DFT results

[r2SCAN+rVV10] CsLaTe2 in R-3m: ΔHf = -1.8 eV per atom
[r²SCAN] MgRuB in Fddd, No. 70: ΔHf = -0.3 eV per atom
[r2SCAN+rVV10] K₂PbCr₂O₈ in R-3m, No. 166: ΔHf = -2.0 eV per atom
[r²SCAN] BaBiBS4 in C2/m: ΔHf = -1.1 eV per atom
[r²SCAN] Ba2O(SO4) in C2/m: ΔHf = -2.5 eV per atom
[r2SCAN+rVV10] SrGaSn in P6₃/mmc, No. 194: ΔHf = -0.7 eV per atom
[r²SCAN] A15 Mo3Ge in Pm-3n: ΔHf = -0.2 eV per atom; vs experiment: formation enthalpy = -21 kJ/mol
[r²SCAN] BaNi₂P₂ in I4/mmm, No. 139: ΔHf = -0.9 eV per atom
[r²SCAN] Cu2MgSnS4 in I-4: ΔHf = -0.7 eV per atom
[r²SCAN] Hf2ZrC3 in P-3m1: ΔHf = -1.1 eV per atom
[HSEsol] K16Bi7AlCl40 in Cm: ΔHf = -1.7 eV per atom
[optB86b-vdW] YAl₁₆Sb₁₅O₄₈ in R3, No. 146: ΔHf = -2.4 eV per atom
[PBEsol] Pd9ZnSb2 in P4/mmm: ΔHf = -0.4 eV per atom
[LDA] CaZrN₂ in R-3m, No. 166: ΔHf = -1.9 eV per atom
[HSE06] Mg₃Te₂Se in Cc, No. 9: ΔHf = -1.2 eV per atom
[r²SCAN] CsGaTe₂ in I-42d, No. 122, spin-restricted: ΔHf = -0.8 eV per atom
[r2SCAN+rVV10] A15 V₃Ir in Pm-3n, No. 223: ΔHf = -0.6 eV per atom
[r2SCAN+rVV10] Cd2Pb2SbP3 in C2: ΔHf = 0.1 eV per atom
[r²SCAN] Pd4Cu5Ge in P-1: ΔHf = -0.2 eV per atom
[OFR2] Fe₂Co₃ in I4/mmm, No. 139: ΔHf = -0.1 eV per atom
[r2SCAN+rVV10] NbTeS in R3m, No. 160: ΔHf = -0.9 eV per atom
[r²SCAN] MgBeSe₂ in I-42d, No. 122: ΔHf = -1.2 eV per atom
[r2SCAN+rVV10] Rb₂HgSnTe₄ in I-42m, No. 121: ΔHf = -0.7 eV per atom
[r²SCAN] TiW8 in R-3: ΔHf = -0.1 eV per atom
[r²SCAN] Pd7Au4Cd in P-1: ΔHf = -0.2 eV per atom
[r²SCAN] Pr₃Ni₁₃B₂ in P6/mmm, No. 191: ΔHf = -0.3 eV per atom
[r2SCAN+U] Li2NiO3 in C2/m: ΔHf = -1.6 eV per atom
[HSE06] huntite-type LaFe₃(BO₃)₄: ΔHf = -2.4 eV per atom
[r²SCAN] Ti4PdZn in P4/mmm: ΔHf = -0.3 eV per atom
[r2SCAN+rVV10] Ho₃GaS₆ in Cmc2₁, No. 36: ΔHf = -2.0 eV per atom
[r²SCAN] MgCrO₄ in I4₁/a, No. 88: ΔHf = -2.2 eV per atom; vs experiment: MgCrO4 (phase not stated): formation enthalpy = -321.1 kcal/mol (298 K)
[PBEsol] Ti2CuGa in P4/mmm: ΔHf = -0.3 eV per atom